Calculated properties

the (101) YB2C2 surface (I4/mcm, #140) (8.5 Å thick film) was studied in r2SCAN meta-GGA, where its density of states within about 0.2 eV of the Fermi level equals 0.172 states/eV per atom.